Calculated properties

Compound & Space group & System & Method & r2SCAN rms vibrational amplitude of S per Cartesian direction at 298 K [Å] \\
\hline
La8Ge5S & I-4 & element: S & r2SCAN, harmonic & 0.139 \\